Calculations on La2MgPd4Sb3 [P-4m2, No. 115] with r2SCAN meta-GGA yield a field gradient Vzz (La) of 4.90 ×10²¹ V/m², a field gradient's asymmetry (La) of 0.87, a quadrupole coupling size (La) of 24.4 MHz, a highest NQR line (La) of 4.80 MHz, a field gradient Vzz (Mg) of 0.11 ×10²¹ V/m² and a field gradient's asymmetry (Mg) of 0.00.

With r2SCAN meta-GGA, we obtain for YAgSb2 [P4/nmm, No. 129] a field gradient Vzz (Y) of 2.26 ×10²¹ V/m² and a field gradient's asymmetry (Y) of 0.00.

Calculations on Mg11Ni4Ga9 [Cmmm] with r2SCAN meta-GGA yield a field gradient Vzz (Ni) of -0.92 ×10²¹ V/m², a field gradient's asymmetry (Ni) of 0.59, a quadrupole coupling size (Ni) of 3.58 MHz and a highest NQR line (Ni) of 1.89 MHz.

With r2SCAN meta-GGA, we obtain for Sr2ZnInO5 [Cmc21, No. 36] a field gradient Vzz (Zn) of 7.05 ×10²¹ V/m², a field gradient's asymmetry (Zn) of 0.93, a quadrupole coupling size (Zn) of 20.8 MHz, a highest NQR line (Zn) of 5.57 MHz, a field gradient Vzz (In) of 6.96 ×10²¹ V/m² and a field gradient's asymmetry (In) of 0.44.